DFT results

According to rVV10, triclinic HfTi5Te18 (P1) has an atomic volume of 28.7 Å^3/atom. At the PBEsol+DMFT level, Ga substituting for Co in hexagonal MnCoGe (P63/mmc) (1 in 12) shows a max. long-lived d moment (PM state) of 3.157 μB and a max. instantaneous d moment of 3.394 μB. At the PBEsol+SOC level, tetragonal CeCoGe3 (100) (I4mm) (6.4 Å thick) shows an E_surf of 1.26 J m-2. According to MACE-MPA-0 (machine-learned potential), SrPbCrReO6 (F-43m) has a maximum zone-centre phonon frequency ω_max of the modelled cell of 723.1 1/cm. At the r2SCAN+D3(BJ)-ATM level, Sr4SbP2 (I-42d) shows a density of states within about 0.4 eV of the Fermi energy of 0.763 states/eV per atom. At the HSE12s level, the (001) surface of Fe5Co6Si (Immm) (11.8 Å film) shows a density of states within about 0.2 eV of the Fermi energy of 0.146 states/eV per atom, a spin polarisation near the Fermi level of 55.63 % and a maximum local spin moment of 3.543 μB. According to PET-OMat-S (machine-learned potential), the Ga_Zn defect in orthorhombic Cu2ZnSnO4 (Pmm2) (1/4 substitution) (remark: doubtful: it includes the strain energy of another functional's geometry) has a ΔE_sub of -0.33 eV. At the DFT (r2SCAN) level, cubic MgLa3O (Pm-3m) shows a cell parameter a of 5.124 Å. At the HISS level, rhombohedral Au2InSn (11-20) (R3m) (5.9 Å thick) (remark: doubtful) shows an E_vac − EF of 4.38 eV. At the PBEsol+SOC level, Sc substituting for Nb in A15 Nb3Ge (Pm-3n) (16.7% Sc) shows a density of states within about 0.4 eV of the Fermi energy of 1.118 states/eV per atom. According to DFT (LDA), cubic TiTaNbIr (110) (F-43m) (11.2 Å thick) (remark: doubtful: it includes the strain energy of another functional's geometry) has an E_surf of 2.99 J m-2. According to N12, monoclinic Ta2Mo (C2/m) (remark: doubtful: it includes the strain energy of another functional's geometry) has a formation enthalpy of -0.12 eV per atom. According to hybrid DFT (HSE06), Tl2MnSiSe4 (I-42m) (remark: not the ground state) has a formation enthalpy of -0.66 eV per atom. At the DFT (r2SCAN) level, orthorhombic MgZnCdSe2Te (Cmc21) shows an atomic volume of 27.8 Å^3/atom. At the DFT (r2SCAN) level, ζ-Cu10Sn3 (P63/m) shows a density of states within about 0.4 eV of the Fermi energy of 0.214 states/eV per atom. According to DFT (r2SCAN), hexagonal Li6AgPdGa4Al6 (P-62m) has an atomic volume of 15.7 Å^3/atom. At the vdW-DF2 level, tetragonal Sc5IrNi4 (110) (P4/mmm) (4.4 Å thick) shows an E_vac − EF of 3.60 eV. At the PET-MAD-S 1.6 (machine-learned potential) level, orthorhombic Mg2AgF5 (Cmcm) shows a formation enthalpy of -3.15 eV per atom. According to optPBE-vdW, the V_Zr^× defect in tetragonal ZrTaSi (P4/nmm) (24-atom host supercell, chemical potentials taken from the elemental phases) (remark: doubtful: it includes the strain energy of another functional's geometry) has an energy of formation of 4.50 eV. According to r2SCAN+rVV10, the I_Te defect (next to 3 As) in trigonal Sn2As2Te5 (P-3m1) (1/20 substitution) has a computed widest DOS gap near the Fermi level EF of 0.246 eV and a computed electronic gap between occupied and empty levels of 0.000 eV. As measured, undoped ZnSnO3 (R3c) has a band gap of 3.4 eV. At the vdW-DF3-opt1 level, the Be_Zn defect in LN-type ZnSnO3 (1/8 substitution) shows a computed widest DOS gap near the Fermi level EF of 1.398 eV and a computed electronic gap between occupied and empty levels of 1.398 eV. According to hybrid DFT (HSE06), the Ge_C defect (site 4 of 4) in trigonal Ta7NbC4 (P3m1) (1/16 substitution) (remark: doubtful: it includes the strain energy of another functional's geometry) has a ΔE_sub of 5.45 eV. At the hybrid DFT (HSE06) level, the La_Y defect (next to 3 P and 3 Te) in rhombohedral Y8P3Te4Se (R-3m) (1/16 substitution) shows a ΔE_sub of -0.09 eV. According to r2SCAN+SOC, tetragonal TaWMo2 (110) (P4/mmm) (4.5 Å thick) has a density of states within about 0.2 eV of the Fermi energy of 1.094 states/eV per atom.